{"compound": "Ge3S2Se", "space_group": "Ima2", "method": "r²SCAN+rVV10", "mean density of states in a window of roughly ±0.4 eV centred on EF [states/eV per atom]": 0.075, "energy of mixing ΔE_mix (reference states: GeS and GeSe, both in space group Amm2) [meV/atom]": 2.482}
{"compound": "Ni12Re2W", "space_group": "I4/m", "method": "r²SCAN+rVV10", "mean density of states in a window of roughly ±0.4 eV centred on EF [states/eV per atom]": 0.873, "energy of mixing ΔE_mix (reference states: ReNi4 and WNi4, both in space group I4/m) [meV/atom]": -2.503}
{"compound": "SrRh6As4", "space_group": "P-6m2", "system": "Sb substituting for As (9-fold site), 1 in 12", "method": "r²SCAN+SOC", "mean density of states in a window of roughly ±0.4 eV centred on EF [states/eV per atom]": 0.471}
{"compound": "H2Hf2Pd", "space_group": "I4/mmm", "system": "neutral Pd vacancy (V_Pd), periodic cell with 25 atoms", "method": "HSE06 hybrid DFT", "mean density of states in a window of roughly ±0.4 eV centred on EF [states/eV per atom]": 0.466}
{"compound": "Ag3LaZn2", "space_group": "P6/mmm", "system": "neutral Zn vacancy (V_Zn), periodic cell with 36 atoms", "method": "HISS", "mean density of states in a window of roughly ±0.4 eV centred on EF [states/eV per atom]": 0.479}
{"compound": "HfNi6Sn", "space_group": "P4/mmm", "system": "Cd replacing Sn (Cd_Sn), 1-in-4 replacement", "method": "r2SCAN meta-GGA", "remark": "doubtful: the average over energy may be far from the value at the Fermi level itself, and can even change the other way", "mean density of states in a window of roughly ±0.4 eV centred on EF [states/eV per atom]": 0.697}
{"compound": "A15 niobium stannide", "space_group": "Pm-3n", "system": "Co replacing Sn (Co_Sn), 1-in-8 replacement", "method": "r2SCAN meta-GGA", "mean density of states in a window of roughly ±0.4 eV centred on EF [states/eV per atom]": 1.073}
{"compound": "NbVSb4", "space_group": "Cm", "system": "Ti substituting for Nb, 1 in 6", "method": "TM", "mean density of states in a window of roughly ±0.4 eV centred on EF [states/eV per atom]": 0.392}